At the HISS level, an O vacancy near the interface of amorphous Al2O3 on amorphous InGa3Zn2O8 (4.0 Å into the amorphous Al2O3 from interface 2, at a site bonded to 3 Al, Fermi level at the VBM of amorphous InGa3Zn2O8, against O2 molecules) (remark: one site in one model; not checked against measurements) shows a formation energy (charge +1) of 2.98 eV and a formation energy (charge 0) of 6.45 eV.

According to rev-vdW-DF2, CH₃O adsorbed on the Ir(111) surface precovered with 11.6 × 10^14 F atoms/cm² (surface cell area 1.03 nm²) (remark: this method missed its lab check on clean surfaces) has a formation energy (against CH4(g), H2O(g) and H2(g)) of 0.41 eV and a change in adsorption energy from the clean surface (positive if weaker) of -0.72 eV.

According to optB86b-vdW on r2SCAN geometries, a neutral C vacancy in MoC (space group P-6m2) (rich limits set by the pure elements or spontaneous vacancies, ignoring other compounds) (remark: not checked against measurements) has a formation energy (Mo-rich) of 1.67 eV and a formation energy (C-rich) of 2.12 eV.

According to DFT (r2SCAN), O interstitial in 5:1:6 (In:Ga:Zn) amorphous In-Ga-Zn oxide (ε_F at the CBM, chemical potential from ½O₂, site with a peroxo group for q = 0, binding Ga (1.88 Å) and Zn (1.98 Å) through one O, and two Zn (1.98, 2.01 Å) through the other) (remark: a learned potential made the glass; not checked against measurements, and a related check on crystals missed; one site in one model; includes a lasting rearrangement of the glass) has a formation energy (charge -2) of -0.64 eV.

At the r2SCAN+rVV10//rev-vdW-DF2 level, atomic H adsorbed on Al/Ni-terminated NiAl(110) precovered with 8.5 CH3 per nm² (0.94 nm² cell) (remark: the same calculation in rev-vdW-DF2 missed its lab check on clean surfaces) shows a formation energy (against H2(g)) of -0.28 eV and a change in adsorption energy from the clean surface (positive if weaker) of 0.17 eV.

At the r2SCAN+rVV10//rev-vdW-DF2 level, AlH(N(CH₃)₃) adsorbed at the Al/Ir-terminated (110) face of IrAl (remark: the same calculation in rev-vdW-DF2 missed its lab check; a bond is so stretched that an adsorbate may be little more than its pieces) shows a formation energy (against Al(s), CH4(g), NH3(g) and H2(g)) of -0.26 eV.

At the hybrid DFT (HSE06) level, the O-site Cl dopant in a-Ga₂O₃ (mean over 4 sites with 1 Ga around the defect's anion, Fermi level at the conduction band minimum, against ½Cl2 and ½O2) (remark: a learned potential made the glass; not checked against measurements) shows a formation energy (charge -1) of 3.21 eV.

According to DD-PBE0, O interstitial in 3:1:1 (In:Ga:Zn) amorphous In-Ga-Zn oxide (site geometry at q = 0: peroxide, O(1)–Ga 2.08 Å, O(1)–In 2.11 Å, O(2)–In 2.18, 2.24, 2.43 Å, E_F = E_C, ½O₂ reference) (remark: a learned potential made the glass; not checked against measurements, and a related check on crystals missed; one site in one model) has a formation energy (charge 0) of 1.09 eV and a formation energy (charge -2) of -1.49 eV.

At the DFT (r2SCAN) level, interstitial N₂ in amorphous In-Zn-O (In:Zn = 1:1) (E_F = E_CBM, with respect to N₂(g), site bordering a void, geometry at charge 0: N₂ molecule, both N atoms without metal bonds) (remark: a learned potential made the glass; not checked against measurements; without dispersion; one site in one model) shows a formation energy (charge 0) of 0.77 eV.

According to hybrid DFT (HSE06), the N_O defect in a-In-Ga-Zn-O with a cation ratio of In:Ga:Zn = 1:3:2 (O site whose first shell was Ga (1.86, 1.87, 2.19 Å) and In (2.30 Å), electron chemical potential at the CBM, atomic chemical potentials set by ½N₂ and ½O₂) (remark: a learned potential made the glass; not checked against measurements, and a related check on crystals missed; one site in one model; includes a lasting rearrangement of the glass) has a formation energy (charge +1) of 5.62 eV.

According to rev-vdW-DF2, CC(CF₃)O on the (111) surface of rhodium (remark: this method missed its lab check) has a formation energy (against CH4(g), H2O(g), HF(g) and H2(g)) of 5.12 eV.

At the rev-vdW-DF2 level, Al(CH3CH(CH2)CH3)(acac) adsorbed on Al/Sc-terminated Al3Sc(111) (acac: acetylacetonate) (remark: this method missed its lab check) shows a formation energy (against Al(s), CH4(g), H2O(g) and H2(g)) of 4.58 eV.

At the DFT (r2SCAN) level, low-density a-InGaZnO₄ (5.24 g/cm³) with interstitial Cl (vs. ½Cl₂, Fermi level set to the CB edge, relaxed site structure for q = -1: twofold-coordinated chloride, r(Cl–Zn) = 2.31 Å and 2.36 Å) (remark: a learned potential made the glass; not checked against measurements; one site in one model) shows a formation energy (charge -1) of -1.60 eV.

At the hybrid DFT (HSE06) level, F on O's site in amorphous In-Ga-Zn oxide (In:Ga:Zn = 2:3:1) (mean over 8 sites with 1 In + 1 Ga around the defect's anion, Fermi level at the conduction band minimum, against ½F2 and ½O2) (remark: a learned potential made the glass; not checked against measurements; some of its traps are shallow in r2SCAN, and may ionise in a larger cell) shows a formation energy (charge -1) of 0.89 eV.

At the RPBE//rev-vdW-DF2 level, cyclo[CH(Si)CHCHCHCH] adsorbate on the Si-terminated (112) facet of tetragonal WSi₂ (remark: the same calculation in rev-vdW-DF2 missed its lab check; some starts fell apart, so it may be short-lived) shows a formation energy (against SiH4(g), CH4(g) and H2(g)) of 6.48 eV.

According to HSE06 (relaxed in HSE06), an O₂ molecule at an interstitial site in amorphous InGaZnO with an In:Ga:Zn ratio of 1:2:1 (at the edge of a void, where it stays an S = 1 O₂ molecule at net charge 0, neither O attached to a metal, electron chemical potential at the CBM, O₂ gas reservoir) (remark: a learned potential made the glass; not checked against measurements, and a related check on crystals missed; without dispersion; one site in one model; includes a lasting rearrangement of the glass) has a formation energy (charge -2) of -0.98 eV.

At the DD-PBE0 level, N on O's site in amorphous In-Zn oxide (In:Zn = 5:1) (at an O site originally bonded to In at 2.06 Å, In at 2.13 Å, In at 2.24 Å, Fermi level at the conduction band minimum, against ½N2 and ½O2) (remark: a learned potential made the glass; not checked against measurements, and a related check on crystals missed; one site in one model; includes a lasting rearrangement of the glass) shows a formation energy (charge +1) of 4.47 eV.

According to rev-vdW-DF2, CH₂NH₂/NiSi(111) with mixed Ni/Si termination (remark: this method missed its lab check) has a formation energy (against CH4(g), NH3(g) and H2(g)) of -0.06 eV.

According to HISS, an interface-adjacent H interstitial in the Al₂O₃/GaN(0001) heterostructure (1.3 Å into the GaN from interface 1, the Ga face, (0001), of GaN against Al2O3, bonded to 1 N at charge +1, bonded to 1 Ga at charge -1, Fermi level at the VBM of GaN, against H2 molecules) (remark: one site in one model; not checked against measurements) has a formation energy (charge +1) of -1.35 eV.

According to rev-vdW-DF2, CCHNC on the (111) surface of nickel (remark: this method missed its lab check) has a formation energy (against CH4(g), NH3(g) and H2(g)) of 4.68 eV.

At the rev-vdW-DF2 level, (CH3)3CNH adsorbed on Si-terminated Mo5Si3(110) (remark: this method missed its lab check) shows a formation energy (against CH4(g), NH3(g) and H2(g)) of 1.22 eV.

At the r2SCAN+rVV10//rev-vdW-DF2 level, adsorbed MoNF₅ on β-phase Mo₂N(001) with a mixed Mo–N termination (remark: the same calculation in rev-vdW-DF2 missed its lab check; may include the slab's own magnetism) shows a formation energy (against Mo(s), HF(g), NH3(g) and H2(g)) of -6.08 eV.

At the optB88-vdW//rev-vdW-DF2 level, Al(N(CH3)2)3F adsorbed on Al-terminated Al3Ti(110) (remark: the same calculation in rev-vdW-DF2 missed its lab check) shows a formation energy (against Al(s), CH4(g), NH3(g), HF(g) and H2(g)) of 0.22 eV.

At the optB88-vdW//rev-vdW-DF2 level, the cyclo[CH(O)CHCHCHCHCH] surface species on molybdenum (321) (remark: the same calculation in rev-vdW-DF2 missed its lab check) shows a formation energy (against H2O(g), CH4(g) and H2(g)) of 3.69 eV.

At the hybrid DFT (HSE06) level, interstitial O in amorphous In-Ga-Zn oxide (In:Ga:Zn = 4:1:1) (mean over sites, Fermi level at the conduction band minimum, against ½O2) (remark: a learned potential made the glass; not checked against measurements, and a related check on crystals missed) shows a formation energy (charge 0) of 0.76 eV and a formation energy (charge -2) of -0.62 eV.

According to HISS, the F_O defect in a-In-Ga-Zn-O with a cation ratio of In:Ga:Zn = 1:4:1 (on a threefold O site with Ga (1.83, 1.87 Å) and In (2.25 Å) neighbors in the defect-free host, Fermi energy at the conduction band edge, with respect to ½F₂ and ½O₂) (remark: a learned potential made the glass; not checked against measurements; one site in one model) has a formation energy (charge +1) of 0.29 eV and a formation energy (charge -1) of 0.94 eV.

According to RPBE on r2SCAN geometries, tungsten vacancy defect in the amorphous phase of W₄N (averaged over sites) (remark: not checked against measurements; a learned potential made the glass; sites were chosen for an easy hop of the host's atom) has a formation energy (against bulk W) of 2.27 eV.

At the r2SCAN+rVV10//rev-vdW-DF2 level, adsorbed cyclo[CH(SiCl)CHCHCHCH] on the Si-terminated PtSi(011) surface (axes b < a < c) (remark: the same calculation in rev-vdW-DF2 missed its lab check) shows a formation energy (against HCl(g), SiH4(g), CH4(g) and H2(g)) of 3.63 eV.

At the hybrid DFT (HSE06) level, an O vacancy near the SiO₂/strained-Si₀.₅Ge₀.₅(001) interface, strain set by Si (0.3 Å into the Si0.5Ge0.5 from interface 1, at a site bonded to 2 Si, Fermi level at the VBM of Si0.5Ge0.5, against O2 molecules) (remark: one site in one model; not checked against measurements) shows a formation energy (charge 0) of 5.01 eV.

According to hybrid DFT (HSE06), interstitial hydrogen near the interfaces of a Hf₀.₅Zr₀.₅O₂/SiO₂ bilayer dielectric on Si(001) (0.3 Å into the amorphous SiO2 from interface 4, the lower (001) face of Si against SiO2, bonded to 1 O at charge +1, bonded to 1 Si at charge -1, Fermi level at the VBM of Si, against H2 molecules) (remark: one site in one model; not checked against measurements) has a formation energy (charge +1) of 0.33 eV and a formation energy (charge 0) of 1.62 eV.

According to RPBE//rev-vdW-DF2, Ru(cyclo[C(CHCH3)CHCHCHCHCH])(chd) adsorbed on Ru(10-11) (chd: 1,3-cyclohexadiene) (remark: the same calculation in rev-vdW-DF2 missed its lab check) has a formation energy (against Ru(s), CH4(g) and H2(g)) of 15.32 eV.

According to hybrid DFT (HSE06), the N_O defect in a-In-Ga-Zn-O with a cation ratio of In:Ga:Zn = 3:1:2 (site mean, E_F set to the CBM, μ values = ½E(N₂) and ½E(O₂)) (remark: a learned potential made the glass; not checked against measurements, and a related check on crystals missed; a single hole may be bound too weakly) has a formation energy (charge 0) of 4.69 eV.